DFT results

orthorhombic Ag$_3$Sb (Pmmn, #59); r²SCAN; bulk modulus: 84 GPa
tetragonal RbSrFe$_4$As$_4$ (P4/mmm, #123); r²SCAN; bulk modulus: 44 GPa
orthorhombic HfGaSi (Cmcm, #63); r²SCAN; bulk modulus: 127 GPa
tetragonal Ba$_2$TiVO$_6$ (I4mm, #107); r2SCAN+U; bulk modulus: 130 GPa
hexagonal Tb$_2$HfB$_6$ (P6/mmm, #191); PBE; bulk modulus: 188 GPa
orthorhombic ScPd$_2$ (Immm, #71); r²SCAN; bulk modulus: 134 GPa
hexagonal LiVB$_4$ (P6/mmm, #191); r²SCAN; bulk modulus: 157 GPa
Mo3B2 (P4/mbm); r²SCAN; bulk modulus: 315 GPa
NaAl2F7 (Imma); r²SCAN; bulk modulus: 74 GPa
orthorhombic BaNd$_2$NiO$_5$ (Immm, #71); PBE; bulk modulus: 120 GPa
CaBeSi (P63/mmc); r²SCAN; bulk modulus: 66 GPa
tetragonal Zr$_2$SnGeTe$_2$ (I4/mmm, #139); r²SCAN; bulk modulus: 91 GPa
cubic LuNi$_4$In (F$\bar{4}$3m, #216); r²SCAN; bulk modulus: 157 GPa
orthorhombic Ni$_2$In$_3$Sn (Fmm2, #42); r²SCAN; bulk modulus: 93 GPa
monoclinic Eu$_2$NiCuAs$_2$ (Pc, #7); r²SCAN; bulk modulus: 79 GPa
Rb4BaU3O12 (Fmm2), no spin; r2SCAN+rVV10; bulk modulus: 68 GPa